DFT results

crystal & space group & functional & ΔH$_f$ [eV per atom] \\
\hline
NiCu2Ru6 & Immm & PBEsol & 0.14 \\